{"compound": "orthorhombic TaNbSe₅", "space_group": "No. 38", "method": "GGA-PBE", "density of electronic states g(E) within roughly 0.2 eV on either side of the Fermi level [states/eV per atom]": 0.624}
{"compound": "hexagonal LiPd", "space_group": "No. 187", "system": "ε_biax = +3% in the (101̄0) plane", "method": "WC+SOC", "density of electronic states g(E) within roughly 0.2 eV on either side of the Fermi level [states/eV per atom]": 0.342, "Fermi-surface average of v_F [10⁵ m/s]": 7.257}